Simulation summary

Sb4Te3 (space group R-3m), holes
functional: HSE06 + spin-orbit coupling
thermoelectric power (TEP) at 600 K with doping of 1e+18 per cubic centimetre: 58 μV K⁻¹
thermoelectric power (TEP) at 600 K with doping of 1e+19 per cubic centimetre: 110 μV K⁻¹
thermoelectric power (TEP) at 600 K with doping of 1e+20 per cubic centimetre: 114 μV K⁻¹
thermoelectric power (TEP) at 600 K with doping of 1e+21 per cubic centimetre: 21 μV K⁻¹

BiBO3 (space group P2_1/c), conduction electrons
functional: r²SCAN + spin-orbit coupling
thermoelectric power (TEP) at 600 K with doping of 1e+18 per cubic centimetre: -795 μV K⁻¹
thermoelectric power (TEP) at 600 K with doping of 1e+19 per cubic centimetre: -596 μV K⁻¹
thermoelectric power (TEP) at 600 K with doping of 1e+20 per cubic centimetre: -398 μV K⁻¹
thermoelectric power (TEP) at 600 K with doping of 1e+21 per cubic centimetre: -201 μV K⁻¹

chalcopyrite GaCuS2 (space group I-42d), holes in the valence band
functional: r²SCAN + spin-orbit coupling
thermoelectric power (TEP) at 600 K with doping of 1e+18 per cubic centimetre: 678 μV K⁻¹
thermoelectric power (TEP) at 600 K with doping of 1e+19 per cubic centimetre: 481 μV K⁻¹
thermoelectric power (TEP) at 600 K with doping of 1e+20 per cubic centimetre: 294 μV K⁻¹
thermoelectric power (TEP) at 600 K with doping of 1e+21 per cubic centimetre: 142 μV K⁻¹

BiTeCl (space group P6_3mc), conduction electrons
functional: HSE06 + spin-orbit coupling
thermoelectric power (TEP) at 600 K with doping of 1e+18 per cubic centimetre: -427 μV K⁻¹
thermoelectric power (TEP) at 600 K with doping of 1e+19 per cubic centimetre: -236 μV K⁻¹
thermoelectric power (TEP) at 600 K with doping of 1e+20 per cubic centimetre: -94 μV K⁻¹

Ca4CN4 (space group Pnma), holes in the valence band
functional: HSE06 + spin-orbit coupling
thermoelectric power (TEP) at 600 K with doping of 1e+18 per cubic centimetre: 756 μV K⁻¹
thermoelectric power (TEP) at 600 K with doping of 1e+19 per cubic centimetre: 558 μV K⁻¹
thermoelectric power (TEP) at 600 K with doping of 1e+20 per cubic centimetre: 359 μV K⁻¹
thermoelectric power (TEP) at 600 K with doping of 1e+21 per cubic centimetre: 160 μV K⁻¹

Rh2O3(II)-type In2O3, holes in the valence band
functional: HSE06 + spin-orbit coupling
thermoelectric power (TEP) at 600 K with doping of 1e+18 per cubic centimetre: 889 μV K⁻¹
thermoelectric power (TEP) at 600 K with doping of 1e+19 per cubic centimetre: 691 μV K⁻¹
thermoelectric power (TEP) at 600 K with doping of 1e+20 per cubic centimetre: 493 μV K⁻¹
thermoelectric power (TEP) at 600 K with doping of 1e+21 per cubic centimetre: 295 μV K⁻¹

Nb2O5 (space group P2_1/m), holes in the valence band
functional: HSE06 + spin-orbit coupling
thermoelectric power (TEP) at 600 K with doping of 1e+18 per cubic centimetre: 787 μV K⁻¹
thermoelectric power (TEP) at 600 K with doping of 1e+19 per cubic centimetre: 589 μV K⁻¹
thermoelectric power (TEP) at 600 K with doping of 1e+20 per cubic centimetre: 392 μV K⁻¹
thermoelectric power (TEP) at 600 K with doping of 1e+21 per cubic centimetre: 207 μV K⁻¹

TiCu4S4 (space group I-42m), holes in the valence band
functional: r²SCAN + spin-orbit coupling
thermoelectric power (TEP) at 600 K with doping of 1e+18 per cubic centimetre: 793 μV K⁻¹
thermoelectric power (TEP) at 600 K with doping of 1e+19 per cubic centimetre: 595 μV K⁻¹
thermoelectric power (TEP) at 600 K with doping of 1e+20 per cubic centimetre: 397 μV K⁻¹
thermoelectric power (TEP) at 600 K with doping of 1e+21 per cubic centimetre: 208 μV K⁻¹